Be3ZnO4 (100) in I-42m, d_slab = 6.0 Å
functional: r²SCAN+D3(BJ)-ATM
theoretical electronic band gap: 0.62 eV

Ba3Sc2Bi4 in C2/m
functional: vdW-DF3-opt2
theoretical electronic band gap: 0.38 eV

scandium(III) sulfide in Fddd
functional: HISS
theoretical electronic band gap: 2.49 eV
lab value: band gap 2.8 eV

AlB4N4P in Cm
functional: hybrid DFT (HSE06)
theoretical electronic band gap: 1.59 eV